Calculated properties

| Crystal | Symmetry | observed | Functional | Result |
|---|---|---|---|---|
| Na4MgTe2Cl2 | I4/mmm | - | LDA | elastic stiffness c13 17.14 GPa; elastic stiffness c33 54.55 GPa; elastic stiffness c44 13.39 GPa; Poisson's ratio (Voigt–Reuss–Hill average) 0.272; longitudinal sound velocity v_l (polycrystalline) 4.087 km/s; polycrystalline transverse sound velocity 2.287 km/s |
| Ca3SSe2 | P-6m2 | - | PBE | elastic stiffness c13 24.08 GPa; elastic stiffness c33 112.0 GPa; elastic stiffness c44 26.47 GPa |
| ScInO3 | R-3 | - | LDA | elastic stiffness c13 128.7 GPa; elastic stiffness c33 246.6 GPa; elastic stiffness c44 77.05 GPa; Poisson's ratio (Voigt–Reuss–Hill average) 0.324; longitudinal sound velocity v_l (polycrystalline) 7.063 km/s; polycrystalline transverse sound velocity 3.602 km/s |
| InGaSe2 | P-3m1 | - | PBE+D3(BJ) | elastic stiffness c13 10.95 GPa; elastic stiffness c33 36.15 GPa; elastic stiffness c44 8.95 GPa |
| HfTiCo2Sb2 | R3m, no. 160 | - | PBEsol | elastic stiffness c13 104.2 GPa; elastic stiffness c33 259.7 GPa; elastic stiffness c44 91.91 GPa; Poisson's ratio (Voigt–Reuss–Hill average) 0.268 |
| InAlS3 | R3c, no. 161 | - | PBE | elastic stiffness c13 45.98 GPa; elastic stiffness c33 130.9 GPa; elastic stiffness c44 30.56 GPa; Poisson's ratio (Voigt–Reuss–Hill average) 0.304; longitudinal sound velocity v_l (polycrystalline) 5.723 km/s; polycrystalline transverse sound velocity 3.034 km/s |
| InGa4AlN6 | P3m1, no. 156 | - | PBEsol | elastic stiffness c13 92.69 GPa; elastic stiffness c33 366.9 GPa; elastic stiffness c44 77.93 GPa; Poisson's ratio (Voigt–Reuss–Hill average) 0.274; empirical Vickers hardness estimate 14.31 GPa |
| MgZnSe2 | P6_3mc, no. 186 | - | PBE | elastic stiffness c13 30.86 GPa; elastic stiffness c33 91.53 GPa; elastic stiffness c44 16.52 GPa |
| Cs4TlIn3I8 | P-3m1 | - | PBE | elastic stiffness c13 9.63 GPa; elastic stiffness c33 19.59 GPa; elastic stiffness c44 7.86 GPa; maximum phonon frequency at Γ (simulation cell) 74.54 cm-1; Poisson's ratio (Voigt–Reuss–Hill average) 0.340; longitudinal sound velocity v_l (polycrystalline) 2.057 km/s |
| SnSiC2 | I-42d, no. 122 | - | PBE | elastic stiffness c13 110.2 GPa; elastic stiffness c33 272.6 GPa; elastic stiffness c44 166.8 GPa; Poisson's ratio (Voigt–Reuss–Hill average) 0.195; empirical Vickers hardness estimate 19.10 GPa; longitudinal sound velocity v_l (polycrystalline) 7.853 km/s |
| CdZnNF | P3m1, no. 156 | - | PBEsol | elastic stiffness c13 53.12 GPa; elastic stiffness c33 108.8 GPa; elastic stiffness c44 17.39 GPa; Poisson's ratio (Voigt–Reuss–Hill average) 0.393; longitudinal sound velocity v_l (polycrystalline) 4.240 km/s; polycrystalline transverse sound velocity 1.782 km/s |
| HfZrCu | I4mm, no. 107 | - | PBEsol | elastic stiffness c13 101.2 GPa; elastic stiffness c33 166.2 GPa; elastic stiffness c44 72.57 GPa; Poisson's ratio (Voigt–Reuss–Hill average) 0.307; longitudinal sound velocity v_l (polycrystalline) 4.441 km/s; polycrystalline transverse sound velocity 2.342 km/s |
| MoSeTe | P-6m2 | - | LDA | elastic stiffness c13 14.24 GPa; elastic stiffness c33 51.77 GPa; elastic stiffness c44 20.14 GPa; Poisson's ratio (Voigt–Reuss–Hill average) 0.207 |
| Fe3Co2Pt | P4/mmm, no. 123 | - | PBE | elastic stiffness c13 170.2 GPa; elastic stiffness c33 258.1 GPa; elastic stiffness c44 114.3 GPa; highest spin magnetic moment among all atomic sites 2.863 μB; Poisson's ratio (Voigt–Reuss–Hill average) 0.312; longitudinal sound velocity v_l (polycrystalline) 5.298 km/s |
| Y2ScInN4 | R-3m, no. 166 | - | LDA | elastic stiffness c13 105.0 GPa; elastic stiffness c33 357.0 GPa; elastic stiffness c44 100.5 GPa; Poisson's ratio (Voigt–Reuss–Hill average) 0.253; longitudinal sound velocity v_l (polycrystalline) 7.348 km/s; polycrystalline transverse sound velocity 4.225 km/s |
| Li3Cl2Br | P3m1, no. 156 | - | PBE | elastic stiffness c13 16.91 GPa; elastic stiffness c33 34.72 GPa; elastic stiffness c44 7.73 GPa |
| WGeSi | I4mm, no. 107 | - | PBEsol | elastic stiffness c13 103.0 GPa; elastic stiffness c33 456.8 GPa; elastic stiffness c44 177.8 GPa |
| SnSi6C7 | R3m, no. 160 | - | GFN1-xTB (tight binding) | elastic stiffness c13 83.18 GPa; elastic stiffness c33 427.4 GPa; elastic stiffness c44 99.93 GPa |
| InAl2P2As | P3m1, no. 156 | - | PBEsol | elastic stiffness c13 41.38 GPa; elastic stiffness c33 143.9 GPa; elastic stiffness c44 33.94 GPa |
| TiMoN2 | P-6m2, no. 187 | - | PBE | elastic stiffness c13 132.4 GPa; elastic stiffness c33 713.4 GPa; elastic stiffness c44 202.2 GPa |
| Al2CS | P3m1, no. 156 | - | PBEsol | elastic stiffness c13 32.69 GPa; elastic stiffness c33 170.8 GPa; elastic stiffness c44 39.00 GPa; Poisson's ratio (Voigt–Reuss–Hill average) 0.246; longitudinal sound velocity v_l (polycrystalline) 8.146 km/s; polycrystalline transverse sound velocity 4.729 km/s |
| WAlN2 | P3m1 | - | PBEsol | elastic stiffness c13 161.6 GPa; elastic stiffness c33 581.2 GPa; elastic stiffness c44 71.10 GPa; Poisson's ratio (Voigt–Reuss–Hill average) 0.321; longitudinal sound velocity v_l (polycrystalline) 6.620 km/s; polycrystalline transverse sound velocity 3.399 km/s |
| ScAlO3 | R3c, no. 161 | ScAlO3 (Pnma): transverse speed of sound = 4.86 km/s (polycrystal, bulk density 4.15 g/cm3); ScAlO3 (perovskite, Pnma): longitudinal speed of sound = 10.08 km/s (isotropic aggregate value) | PBEsol | elastic stiffness c13 99.40 GPa; elastic stiffness c33 255.6 GPa; elastic stiffness c44 106.5 GPa; Poisson's ratio (Voigt–Reuss–Hill average) 0.267; longitudinal sound velocity v_l (polycrystalline) 8.978 km/s; polycrystalline transverse sound velocity 5.065 km/s |
| SnSi3C4 | R3m, no. 160 | - | PBE | elastic stiffness c13 56.67 GPa; elastic stiffness c33 455.1 GPa; elastic stiffness c44 121.2 GPa; Poisson's ratio (Voigt–Reuss–Hill average) 0.189; empirical Vickers hardness estimate 21.55 GPa; longitudinal sound velocity v_l (polycrystalline) 9.217 km/s |
| TaNbC2 | P4/mmm, no. 123 | - | LDA | elastic stiffness c13 108.5 GPa; elastic stiffness c33 845.9 GPa; elastic stiffness c44 200.1 GPa |
| Ga2AlP2As | P3m1 | - | LDA | elastic stiffness c13 41.86 GPa; elastic stiffness c33 171.0 GPa; elastic stiffness c44 43.30 GPa; Poisson's ratio (Voigt–Reuss–Hill average) 0.254; empirical Vickers hardness estimate 7.475 GPa |
| PtBi2 | I4/mmm, no. 139 | - | PBEsol | elastic stiffness c13 48.13 GPa; elastic stiffness c33 76.42 GPa; elastic stiffness c44 20.79 GPa; Poisson's ratio (Voigt–Reuss–Hill average) 0.373; longitudinal sound velocity v_l (polycrystalline) 2.535 km/s; polycrystalline transverse sound velocity 1.140 km/s |
| Mg4CdS5 | R3m, no. 160 | - | PBE | elastic stiffness c13 36.14 GPa; elastic stiffness c33 93.83 GPa; elastic stiffness c44 16.71 GPa; Poisson's ratio (Voigt–Reuss–Hill average) 0.344; longitudinal sound velocity v_l (polycrystalline) 5.584 km/s; polycrystalline transverse sound velocity 2.724 km/s |
| Ti2PBr | P-6m2, no. 187 | - | PBE | elastic stiffness c13 44.98 GPa; elastic stiffness c33 167.4 GPa; elastic stiffness c44 74.30 GPa; Poisson's ratio (Voigt–Reuss–Hill average) 0.216; longitudinal sound velocity v_l (polycrystalline) 5.636 km/s; polycrystalline transverse sound velocity 3.393 km/s |
| CdZn4S5 | R3m, no. 160 | - | PBEsol | elastic stiffness c13 46.73 GPa; elastic stiffness c33 137.4 GPa; elastic stiffness c44 25.12 GPa |
| TaSiC2 | P3m1, no. 156 | - | PBE | elastic stiffness c13 110.0 GPa; elastic stiffness c33 375.9 GPa; elastic stiffness c44 70.33 GPa |
| TaNbN | P3m1 | - | PBEsol | elastic stiffness c13 202.0 GPa; elastic stiffness c33 445.4 GPa; elastic stiffness c44 116.7 GPa; Poisson's ratio (Voigt–Reuss–Hill average) 0.294; longitudinal sound velocity v_l (polycrystalline) 6.072 km/s; polycrystalline transverse sound velocity 3.279 km/s |